Computed values

M-phase (P21/c) HfO2 (-111) film with 6 layers of metal ions and vacuum on both sides, bare, doped with 1 La for Hf and 1 F for O per 44 Å² cell, dopants in the second cation layer; LDA on r2SCAN+rVV10 geometries (remark: the same calculation in r2SCAN+rVV10 missed its lab check); E_seg(La) relative to mid-slab sites (negative if the segregated site is preferred): -0.067 eV per La